Simulation summary

Calculations on the (100) surface of monoclinic In2Al5 (space group C2/m) (13.4 Å thick layer) with PBEsol+D3(BJ) (remark: doubtful) yield an electronic DOS in a window of about ±0.2 eV centered on the Fermi energy of 0.425 states/eV per atom.

With PBEsol, we obtain for a Sb-for-Hf substitution in hexagonal HfNi3 (space group P6_3/mmc) (1 out of 6) an electronic DOS in a window of about ±0.4 eV centered on the Fermi energy of 0.519 states/eV per atom.

Calculations on monoclinic Sc4COCl4 (space group P2/m) with LDA yield a ΔEf of -2.32 eV per atom.

Calculations on In substituting for Si in YNi2Si2 (space group I4/mmm) (1 in 10) with PET-MAD-S 1.6 (machine-learned potential) yield an energy of substitution of 1.68 eV.

Calculations on rhombohedral MgZn3Sn2O8 (space group R-3m) with PBE yield a modulus of rigidity (Hill average) of 51.43 GPa, a Young's modulus E in the Hill approximation of 138.2 GPa, an alloy formation enthalpy from the Fd-3m parent compounds Zn2SnO4 and Mg2SnO4 of -1.273 meV atom⁻¹, an isotropic Poisson ratio (VRH) of 0.343, a longitudinal sound velocity vl (polycrystalline) of 6.079 km/s and a transverse wave speed cT in a polycrystalline solid of 2.969 km/s.

Calculations on the (11-20) surface of RbO3Br (space group R3m) (9.2 Å film) with PBEsol yield a γ_surf of 0.18 J m⁻².

Calculations on the (11-20) surface of rhombohedral PbSnSSe (space group R3m) (4.3 Å thick layer) with HSE06 yield an E_vac − E_CBM of 3.16 eV.

Calculations on the (11-20) surface of rhombohedral Pb5S3Se2 (space group R-3m) (8.5 Å thick layer) with PBE yield an E_vac − E_CBM of 3.45 eV.

With PBE, we obtain for S substituting for P in BP (space group I-4m2) (under +1.6% of biaxial strain in the (001) plane, 1 in 16) a lattice parameter along the a axis of 3.266 Å, a lattice parameter c of 4.484 Å, an avg. dopant–NN distance (4 neighbors) of 2.011 Å and a relative change in volume per atom of -0.779 %.

With r²SCAN0, we obtain for monoclinic SiO2 (space group C2) a calculated largest energy gap near the Fermi level of 8.656 eV and a calculated occupied-unoccupied gap of 8.656 eV. In the lab, SiO2 (amorphous, fused silica) shows a band gap of 9.0 eV (298 K).

With PBE, we obtain for Sn substituting for As in Li2MnCoAs2 (space group P-4m2) (25% Sn) (remark: doubtful) an electronic DOS in a window of about ±0.4 eV centered on the Fermi energy of 0.519 states/eV per atom, a near-EF spin polarization of -4.94 %, a total spin magnetic moment of the cell of 3.485 Bohr magnetons and a largest on-site spin moment of 2.579 Bohr magnetons.

With PBEsol, we obtain for orthorhombic PbF2 a calculated E_gap of 4.15 eV. In the lab, PbF2 (phase not stated) shows a band gap of 5.8 eV (300 K).

With LDA (VWN), we obtain for a Pb-for-Sn substitution in A15 V3Sn (doped with 12.5% lead) (remark: doubtful) an electronic DOS in a window of about ±0.4 eV centered on the Fermi energy of 1.230 states/eV per atom.

Calculations on a P-for-Te substitution (site 3 of 4) in monoclinic Cd5SeTe4 (space group Cm) (1 out of 12) with MACE-MPA-0 (machine-learned potential) yield an energy of substitution of 0.86 eV.

With PBE+D3(BJ), we obtain for a 2D sheet of rhombohedral Sb2Te3 (space group R-3m) (number of layers: 1) a cleavage energy Ecl of 0.49 J m⁻².

Calculations on the (100) surface of TiO2-B (5.8 Å thick layer) with HSE06 yield an E_vac − E_CBM of 3.95 eV. In the lab, TiO2 (rutile, P42/mnm) shows an electron affinity of 3.9 eV (approximate).

With PBEsol, we obtain for monoclinic Zn3CdS3Se (space group Cm) a hole effective mass (harmonic mean over directions) of 0.349 m0 and an alloy formation enthalpy from the Cm parent compounds Zn4S3Se and Cd4S3Se of 17.97 meV atom⁻¹.

With PBEsol, we obtain for the (110) surface of orthorhombic ScNbSi4 (space group F222) (4.2 Å thick layer) an average nearest-neighbour interatomic distance of 2.511 Å, a film thickness t from the outermost nuclear positions of 2.576 Å and a closest atom–atom distance of 2.427 Å.

With PBEsol, we obtain for the (11-20) surface of MgZnTe2 (space group R3m) (4.4 Å film) a γ_surf of 0.29 J m⁻².

With rSCAN, we obtain for monoclinic Ga2O3 a calculated E_gap of 2.56 eV. Experiment gives it a band gap of 4.8 eV (β, 298 K).

Calculations on the (110) surface of β-Mg2Si (4.5 Å thick layer) with PBE yield an ionization potential (IP) of 3.79 eV.

Calculations on the (100) surface of monoclinic Mg4ZnO5 (space group C2/m) (8.6 Å thick layer) with PBEsol yield an ionization potential (IP) of 4.34 eV.

Calculations on a Sn-for-Al substitution (site 2 of 2) in rhombohedral Al4Zr2C5 (space group R-3m) (doped with 25% tin) with LAK yield an electronic DOS in a window of about ±0.4 eV centered on the Fermi energy of 0.099 states/eV per atom.

Calculations on the (001) surface of NaCl-type LiF (13.7 Å thick layer) with MS2 yield an ionization potential (IP) of 7.88 eV. When LiF (Fm-3m) is measured, the ionisation energy is 12 eV (approximate value, top of F 2p valence band).

Calculations on a Te-for-Cl substitution in tetragonal Sr3Fe2O5Cl2 (space group I4/mmm) (doped with 25% tellurium) with r2SCAN (remark: not the ground state) yield an electronic DOS in a window of about ±0.4 eV centered on the Fermi energy of 0.253 states/eV per atom, a near-EF spin polarization of -5.51 %, a total spin magnetic moment of the cell of 17.96 Bohr magnetons and a largest on-site spin moment of 3.489 Bohr magnetons.

Calculations on a film, in (110) orientation, of GaP (~10 Å thick) with PBE yield an ionization potential (IP) of 5.31 eV.

With r2SCAN, we obtain for the (100) surface of orthorhombic MgNi2P (space group Pnma) (9.6 Å thick layer) (remark: doubtful: it includes the strain energy of another functional's geometry) a γ_surf of 1.53 J m⁻².

Calculations on a sheet of BiSb3Se3Te3 (space group Cm) (2 layers) with PBE+D3(BJ) yield a cleavage energy Ecl of 0.43 J m⁻².

Calculations on N substituting for C (site 2 of 2) in 4H-SiC (space group P63mc) (1 in 16) with r2SCAN yield a lattice parameter along the a axis of 3.072 Å, a lattice parameter c of 10.05 Å, an avg. dopant–NN distance (4 neighbors) of 1.919 Å and a relative change in volume per atom of -0.520 %.

With PBEsol+D3(BJ), we obtain for In2GaAlO6 (space group P-6m2) a calculated largest energy gap near the Fermi level of 1.467 eV and a calculated occupied-unoccupied gap of 1.467 eV.

With PBEsol, we obtain for the (11-20) surface of rhombohedral Mg2AsI (space group R3m) (4.4 Å thick layer) an E_vac − E_CBM of 3.37 eV.

With LDA, we obtain for the (001) surface of tetragonal BaO2 (6.9 Å thick layer) a calculated direct band gap of 2.375 eV.